At the ωB97M-V//ωB97X-D3(BJ) level, gaseous RuCl3I (remark: a ground state's spin is unsure) shows a lowest-energy spin multiplicity of 1.